First-principles data

monoclinic ZrO2 (space group P21/c), F on O's site next to interstitial F, charge -1, spin 1/2, on the O site with 3 Zr at a mean 2.09 Å, about C1 symmetry, nucleus: Zr with 6 O at 2.13 to 2.30 Å and 2 F at 2.31 to 2.52 Å, with the most spin by r2SCAN on HSE06 geometries (remark: not checked against measurements) => quadrupolar coupling constant of ⁹¹Zr 41.5 MHz
MgO (space group Fm-3m), Ag on Mg's site, charge 0, spin 1/2, about D4h symmetry, nucleus: Mg with 6 O at 1.99 to 2.12 Å, 4.25 Å from the atom with the most spin, mean of 4 alike by DD-PBE0 on HSE06 geometries => C_Q(²⁵Mg) -5.72 MHz, Voronoi spin population of the atom 0.002 electrons
reaction I2* → 2 I* on N-terminated ε-TaN(10-11) by harmonic transition-state theory on r2SCAN+rVV10//rev-vdW-DF2 (remark: the same calculation in rev-vdW-DF2 missed its lab check on barriers; no saddle, as the path falls straight to the products; a reactant or product has no intact minimum) => log10(k_rev/s⁻¹) at 300 °C, per site at unit coverages -29.4
beta-trisilicon tetranitride (space group P6_3/m), (Hf_Si + Mg_Si) complex, total spin moment of 1 μB in the -1 charge state and 0 μB in the -2 charge state by HISS (remark: such barriers missed their lab check, and real ones can be far lower) => activation barrier for capture of a hole at charge -2, Marcus model 0.31 eV
tungsten hemicarbide (space group P-31m), point defect Cd_C, most favorable crystallographically distinct site, rich conditions limited only by the pure elements or spontaneous vacancies, no other intermetallics or compounds included by optB86b-vdW on r2SCAN geometries (remark: not checked against measurements) => defect formation energy of dissolved Cd, W-rich chemical potentials, bulk Cd reference 6.79 eV, defect formation energy of dissolved Cd, C-rich chemical potentials, bulk Cd reference 6.95 eV
Ti at the coincidence interface of Cu(111) with two sheets of 2H-MoS2, 1 solute per 1.04 nm², 19:12 surface unit cell match, twist angle 6.6°, MoS2 strain -0.2% and -0.2% by r2SCAN+rVV10 (remark: not checked against measurements; an idealized interface, with no sites tried inside the MoS2) => minimum segregation energy over all sites, relative to a substitutional site in bulk Cu (negative if bound) -0.61 eV
Na2Si2O5 in the amorphous state, reaction Si-O + HF → Si-F + H-O of one molecule with one Si-O bond, scission of a representative 1.64 Å bond, with 4 O around the attacked silicon and 2 Si subtending 130° at the leaving oxygen by rev-vdW-DF2 on r2SCAN+rVV10 geometries (remark: barely checked against measurements; a learned potential made the glass; other bonds change too; probably about 0.2 eV too low, to judge by coupled cluster on molecules; the search is unsure in glasses with a metal; the highest of 2 saddles; includes the molecule's move from another atom, where it may react more easily) => transition-state energy above the molecule's lowest state beside the bond 1.72 eV
elementary step CHCCCC* → CHCCC* + C* on RuAl(110) with mixed Al/Ru termination by r2SCAN+rVV10//rev-vdW-DF2 (remark: not checked against measurements; the slab's lower magnetic state isn't used) => reaction energy E_rxn, non-interacting separate adsorbates -0.52 eV
amorphous In-Ga-Zn oxide (In:Ga:Zn = 1:4:1), O atom (bonded to 3 Ga; 2.55 Å from the defect) at interstitial H (charge -1; as H on metal; nearest metals Zn at 1.6 Å, Ga at 1.8 Å, Ga at 2.4 Å, Ga at 2.8 Å and Ga at 2.9 Å) by DFT-r2SCAN (remark: not checked against measurements; a learned potential made the glass; usually not the lowest form at this charge; includes a lasting rearrangement of the glass; without the cell's charged background, about 0.2 eV higher per unit of positive charge; with the core hole its sign may differ) => initial-state oxygen 1s core-electron binding energy minus its mean value in the film without defects 0.40 eV, O 1s binding energy shift in the initial-state approximation, relative to the same atom without the defect 0.10 eV
ScAl (space group Pm-3m), free-standing 0.45 nm diameter [110] nanowire, 4 atoms per repeat, as Al2Sc2 by PBEsol on rescaled r2SCAN geometries (remark: functionals differ widely on its moments) => smearing-broadened DOS(E_F) for an in-gap Fermi level 0.103 states/(eV atom)
second intermediate in the aqueous cleavage of the Si-N bond of Si(CH2SiH3)(OH)2-NHSiH3 (a cluster model of SiCN) by F⁻ with NH4⁺, 3 further explicit waters, etchant at 1 mol/L, its parts already together, associative path; at this point: adduct by ωB97M-V/SMD//B3LYP-D4 => Wiberg bond index of the Si–N bond to the leaving group 0.35, IAO net charge q(Si) of the central atom 1.78 e, intrinsic atomic orbital (IAO) charge of the departing nitrogen -0.94 e, WBI(Si–F, new bond) 0.48
V_Ga near the Al2O3/In0.5Ga0.5As(110) interface, 5.0 Å into the In0.5Ga0.5As from interface 1, the upper (110) face of In0.5Ga0.5As against Al2O3, site bonded to 4 As by DFT-HSE06 (remark: one site in one model; this method missed its lab check) => isotropic part of the 75As hyperfine tensor at the atom with the largest spin, charge state -2 223.0 MHz
tetragonal P42/nmc HfO2 with Sr and Mo substituting 6.25% and 6.25% of the cations, respectively, stress-free, Hf28Sr2Mo2O64 SQS supercell, one configuration by HSE06 on r2SCAN+rVV10 geometries (remark: the same calculation in r2SCAN+rVV10 missed its lab check; the tetragonal cell is distorted, and is tetragonal only on average) => relative energy with respect to the ferroelectric Pca2_1 phase -18.2 meV per formula unit
rutile tin(IV) oxide (space group P4_2/mnm), (In_Sn + In_Sn) complex, most favourable atomic arrangement for each defect charge by DD-r2SCAN (remark: the pair may not be bound; not checked against measurements) => trap level E_t − E_v (2−/1−) 1.82 eV, pressure derivative of the (-1/-2) level position above the valence-band maximum 1 meV/GPa, d[E_C − ε(-1/-2)]/dP 53 meV/GPa
O3(ads) → O2(ads) + O(ads) on Rh(111) at an O precoverage of 9.9 nm⁻², periodic surface cell of 1.01 square nanometres by rev-vdW-DF2 (remark: not checked against measurements; the layer rearranges into a higher form than its reference, and a lower one may exist; it may split as it lands; the search may have missed a lower arrangement of the layer) => reaction energy E_rxn, non-interacting separate adsorbates -1.57 eV
ferroelectric o-phase (Pca21) ZrO2 (001) layer between two grounded W (110) contacts, 8 cation planes thick, bcc W strained to fit the film, abrupt single-domain model, polarization counted from cubic fluorite, with 1/2 H added for each outermost cation at its top interface, polarized toward the top interface, planes counted from the interface that the polarization points away from by r2SCAN+rVV10 (remark: not checked against measurements) => PDOS of cation plane 7 at the Fermi level 0.0069 per eV per cation, PDOS of cation plane 8 at the Fermi level 0.15 per eV per cation
GaS monolayer on a polar CuGaP2Se6 monolayer, cells: √3×√3 on 1×1, rotation: 30°, strained to fit: polar layer, its dipole: toward GaS, its contact side: with Cu by optB86b-vdW (remark: not checked against measurements; the polarity is only the starting one, as the polar layer doesn't keep both) => change in electrostatic potential from the vacuum below to the vacuum above -0.064 V
N on O's site near the interface of Al2O3 on GaN(0001), 4.7 Å into the amorphous Al2O3 from interface 1, the Ga face, (0001), of GaN against Al2O3, at a site bonded to 3 Al by DFT-HSE06 (remark: one site in one model) => net spin moment of the cell at charge +1 0.00 Bohr magnetons, nearest-neighbour distance of the N atom (N–O), q = +1 1.526 angstrom, partial charge of the nitrogen atom from intrinsic atomic orbitals, charge state +1 -0.69 e
Zn4SeS3 (space group P-43m), point defect Ni_i, ordered alloy, under the most favorable growth conditions for the defect, Δμ_Ni = 0 eV relative to the elemental phase by r2SCAN with HSE06 band edges (remark: a lower state may be missing; not checked against measurements) => ΔE_f(q = +2) with the Fermi energy at the VBM -0.03 eV, ΔE_f(q = +1) with the Fermi energy at the VBM 0.50 eV, ΔE_f(q = 0) with the Fermi energy at the VBM 2.03 eV, ΔE_f(q = -1) with the Fermi energy at the VBM 5.54 eV, ΔE_f(q = -2) with the Fermi energy at the VBM 8.93 eV, formation energy with the Fermi level at midgap 2.01 eV
antipolar orthorhombic (Pbca) ZrO2 co-doped with 6.25 cat.% La and 3.12 cat.% W, stress-free, Zr29La2WO64 SQS supercell, one configuration by r2SCAN+rVV10 => ECN of La 6.9, average length of bonds to La 2.384 angstrom, ECN of Zr 6.7, average length of bonds to Zr 2.151 angstrom, ECN of W 6.5, average length of bonds to W 1.979 angstrom
interstitial H in the near-interface region of a pseudomorphic Al0.5Ga0.5N/GaN(0001) heterostructure, depth 2.7 Å in GaN from interface 1 between Ga-face (0001) GaN and Al0.5Ga0.5N, coordinated by 1 N at q = +1, by 3 Ga at q = -1 by DFT-HSE06 (remark: one site in one model; its depth differs with its charge; this method missed its lab check) => (+1/-1) charge transition level above the VBM of GaN 2.90 eV, (+1/-1) charge transition level below the CBM of GaN 0.31 eV, (+1/-1) charge transition level above the VBM of Al0.5Ga0.5N 3.30 eV, (+1/-1) charge transition level below the CBM of Al0.5Ga0.5N 0.84 eV
amorphous multicomponent oxide with In, Ga and Zn cations in a mole ratio of 3:2:1, O atom (neighbours Ga at 1.95 Å (which has 4 O), Zn at 2.04 Å (4 O), In at 2.20 Å (5 O), In at 2.29 Å (7 O); 2.91 Å from the defect) at an O vacancy holding one H (charge -1; as H on metal; the missing O was bonded to 1 In, 1 Ga and 2 Zn; nearest metals Ga at 1.8 Å, Zn at 1.8 Å, In at 2.4 Å, Zn at 2.4 Å and Ga at 2.6 Å) by HSE06 on r2SCAN geometries (remark: such values missed their lab check; a learned potential made the glass; it may ionize in a larger cell; metals trap two of the electrons, and in HSE06 such forms are almost never as stable as charge +1; the sign means little, as η is near 1) => ¹⁷O quadrupolar coupling constant C_Q 3.11 MHz, η_Q 0.92
the aqueous cleavage of the Si-C bond of SiF3-CH2SiH3 (a cluster model of SiC or SiCO) by two HF, 3 further explicit waters, etchant at 1 mol/L, its parts already together, associative path by LC-ωPBE-D3(BJ)/SMD//B3LYP-D4 (remark: this method missed its lab check) => relative Gibbs energy of the pre-reactive complex (25 °C, separated reactants as zero) 28.7 kJ mol⁻¹, free energy of TS1 (Si–F formation with H transfer) relative to the isolated reactants at 25 °C 45.4 kJ mol⁻¹, Gibbs free energy of the intermediate (adduct) relative to the separated reactants at 25 °C 33.8 kJ mol⁻¹, relative free energy of the second TS (reference: separated reactants), Si–F bond forming and Si–C bond breaking with transfer of H, 25 °C 142.7 kJ mol⁻¹, free energy of the product complex with respect to the isolated reactants at 25 °C -75.4 kJ mol⁻¹
gas-phase dissociation Zr(NMe2)3(O2CH)⁻ → Zr(NMe2)3⁻ + O2CH by ωB97M-V//ωB97X-D3(BJ) (remark: not checked against measurements; the ion is at best metastable) => fragmentation energy at 0 K 5.54 eV